Simulation summary

Compound & Space group & Theory & Result \\
\hline
ZnNi2F6 & P42/mnm & hybrid DFT (HSE06) & theoretical lowest direct bandgap 5.99 eV \\
rhombohedral LiScS2 & R-3m, no. 166 & r2SCANh & theoretical lowest direct bandgap 3.52 eV; ρ_calc 2.70 g cm⁻³; formation energy ΔE_cp relative to the most competing phases -85 meV/atom \\
orthorhombic Cs2PtTe2 & Cmcm, no. 63 & hybrid DFT (HSE06) & theoretical lowest direct bandgap 0.94 eV \\
tetragonal Rb2ScCrF6 & I4/mmm, no. 139 & r2SCAN+U & theoretical lowest direct bandgap 1.51 eV \\
monoclinic Ag2PaF7 & C2/c, no. 15 & hybrid DFT (HSE06) & theoretical lowest direct bandgap 3.88 eV \\
orthorhombic Ca3VN3 & Cmcm, no. 63 & hybrid DFT (HSE06) & theoretical lowest direct bandgap 1.89 eV \\
CdGeO3 & I-4 & DFT (r2SCAN) & theoretical lowest direct bandgap 2.67 eV \\
tetragonal CsAg2As & I41/amd, no. 141 & DFT (r2SCAN) & theoretical lowest direct bandgap 0.94 eV \\